Simulation summary

Crystal & Space group & System & Functional & Remark & Result & observed \\
\hline
Ag$_4$Bi$_3$SbO$_4$S$_4$ & I4mm & - & r²SCAN & - & computed direct band gap 1.145 eV & - \\
C$_6$H$_3$Cl$_3$ & C2/c & (001)-plane biaxial strain: -0.8% & HSE06+D3 & - & computed direct band gap 4.854 eV; strain energy -0.218 meV atom⁻¹; average in-plane stress (tensile positive) -0.102 GPa & - \\
potassium vanadium chloride KVCl$_6$ & F$\bar{4}$3m & - & RS-DDH & - & computed direct band gap 2.770 eV & - \\
Mg$_2$GeO$_4$ & I$\bar{4}$2d & (001)-plane biaxial strain: -1.5% & HSE & - & computed direct band gap 5.191 eV; strain energy 2.310 meV atom⁻¹; average in-plane stress (tensile positive) -1.890 GPa & Mg2GeO4 (spinel, Fd-3m): optical gap = 5.1 eV (film, spectroscopic ellipsometry) \\
C12H14N4O6Hg & P-1 & - & GW (G0W0 from HSE06) & - & computed direct band gap 5.280 eV & - \\
PbZnTe2 & R3m & -1% biaxial strain in the (0001) plane & GW (G0W0 from r2SCAN) & - & computed direct band gap 1.495 eV & - \\
In$_5$AlGa$_2$PAs$_7$ & Pm & - & B3PW91 & - & computed direct band gap 1.030 eV & - \\
barium strontium zirconium oxide BaSrZr$_2$O$_6$ & R3m & under an applied pressure of 20 GPa & HISS+SOC & doubtful: the cell's symmetry or starting geometry may have kept it from a lower structure & computed direct band gap 5.871 eV & - \\
WO3 & Pbcn & at 8 GPa & r2SCANh & - & computed direct band gap 2.801 eV & WO3 (P21/c) at ambient pressure: smallest direct gap = 3.5 eV (direct optical gap, photoelectrochemical) \\
CsNa2Bi & R3m & - & HSE12s & - & computed direct band gap 0.336 eV & - \\
SBr3 & Cm & - & HSE06+D3 & - & computed direct band gap 2.319 eV & - \\
C$_{22}$H$_{14}$N$_2$O$_2$S & C2/c & (100) biaxial strain, ε$_∥$ = +1.6%, ε$_⊥$ = 0 & HSE06+D3(BJ) & - & computed direct band gap 2.480 eV & - \\